1. Hf2SnS3Se3, freestanding sheet, biaxial strain ε∥ = +1.5%: PET-MAD-S 1.6 (machine-learned potential) strain-induced change in total energy 4.392 meV per atom, mean normal membrane stress (tension positive) 1.140 N/m
2. 2H-SiC [P63mc], biaxially strained by +0.5% in the (0001) plane: PET-OMat-S+D3(BJ) (machine-learned potential) strain-induced change in total energy 0.979 meV per atom, average in-plane stress (tensile positive) 3.005 GPa
3. In6PAs5 [P3m1], biaxially strained by -2.4% in the (0001) plane: GFN1-xTB (tight binding) strain-induced change in total energy 8.505 meV per atom, average in-plane stress (tensile positive) -2.055 GPa
4. SnCdSe2 [P4/mmm], +2.4% [001] uniaxial strain: MS2 strain-induced change in total energy 4.605 meV per atom, uniaxial stress (+ tensile, − compressive) 2.482 GPa
5. Co2PAs2Cl [P21], +1.2% shear strain between [001] and [010]: SevenNet-0 (machine-learned potential) strain-induced change in total energy 0.323 meV per atom, tangential stress 0.576 GPa
6. ordered GeSe0.5Te0.5 [Cm], sheared by +1.2% between the [100] and [010] axes: SevenNet-l3i5 (machine-learned potential) (remark: doubtful: a label or description may not fit the structure that was computed) strain-induced change in total energy 0.091 meV per atom, tangential stress 0.091 GPa
7. BaSrTi2O6 [R3m], biaxially strained by -1% in the (0001) plane: rigid-ion Morse (force field) (remark: doubtful) strain-induced change in total energy 2.992 meV per atom, average in-plane stress (tensile positive) -3.936 GPa
8. Li2TaNbO6 [R-3], sheared by +3% between the [11-20] and [1-100] axes: SevenNet-l3i5+D3(BJ) (machine-learned potential) strain-induced change in total energy 2.765 meV per atom, tangential stress 2.741 GPa